DFT results

| compound | case | theory | largest H-induced displacement of a host atom (all H atoms in the cell combined) [Å] | host-lattice strain energy per cell due to all H atoms [eV] |
|---|---|---|---|---|
| subsurface interstitial H under the stepped Mo(321) surface | the most weakly bound atom of an adsorbed layer of 14.4 H atoms/nm² (8 per cell), with the others left on the surface, most stable site up to 2.15 Å deep | rev-vdW-DF2 | 0.22 | 0.68 |